Formula & Space group & Case & Method & Energy relative to the unstrained structure [meV/atom] & Direction-averaged in-plane stress σip (positive for tension) [GPa] \\
\hline
Rb₂NaBiCl₆ & No. 123 & +1% biaxial strain in the (001) plane & PBE & 1.013 & 0.532 \\